At the r2SCAN+rVV10 level, trigonal HfWS2Te2 in P-3m1 shows a density of states N(E) averaged over approximately EF ± 0.4 eV of 0.455 states/eV per atom. According to DFT-r2SCAN, monoclinic Ti3C2O in C2/m has a bulk elastic modulus of 249 GPa. According to WC, tetragonal Ga4Au3NiCa2 in P-4m2 (biaxially strained by +3.6% in the (100) plane) (remark: doubtful) has a density of states N(E) averaged over approximately EF ± 0.2 eV of 0.486 states/eV per atom. At the DFT-HSE06 level, trigonal TiNa2N2 in P-3m1 shows a density of states N(E) averaged over approximately EF ± 0.2 eV of 0.175 states/eV per atom, a GH of 20.56 GPa, an E_Hill of 53.11 GPa, a single-crystal elastic constant C11 of 195.2 GPa, a single-crystal elastic constant C12 of 50.52 GPa and a single-crystal elastic constant C13 of 5.24 GPa. At the HSE06+D3 level, InGeTe3 in R-3 (-3% biaxial strain in the (0001) plane) shows a lattice strain perpendicular to the (0001) planes of 1.611 %. At the DFT-r2SCAN level, monoclinic GaB5N3As3 in Cm shows a ΔHf of -0.3 eV/atom. At the DFT (LDA) level, rhombohedral TiSnPb2O6 in R3m (remark: doubtful: it includes the strain energy of another functional's geometry) shows a ΔHf of -2.1 eV/atom. At the vdW-DF2 level, LaY3Hf4O14 in R-3m (-1.5% biaxial strain in the (0001) plane) (remark: doubtful) shows a direction-averaged hole mass mh (harmonic mean) of 0.800 m_e. At the MS-B86bl level, cubic CuCoAs in F-43m shows a density of states N(E) averaged over approximately EF ± 0.2 eV of 0.867 states/eV per atom and an average Fermi velocity of 4.306 10⁵ m/s. According to r2SCAN0, orthorhombic ordered In0.875Al0.125Sb in Amm2 (-1% [010] uniaxial strain) has a calculated Eg of 1.5 eV. At the TM level, orthorhombic Rh2Cu2WTa in Imm2 shows a density of states N(E) averaged over approximately EF ± 0.2 eV of 0.950 states/eV per atom. According to r2SCAN+SOC, tetragonal WTiNa2N4 in I-4 has a calculated lowest direct bandgap of 2.833 eV.